Ru₂LaSiAs in I4mm, at 4 GPa by HSE06 -> min. optical phonon freq. at Γ (imag. as negative) 129.5 cm^-1
Cu₂MgSiS₃Se in Cm by HSE06 -> min. optical phonon freq. at Γ (imag. as negative) 76.65 cm^-1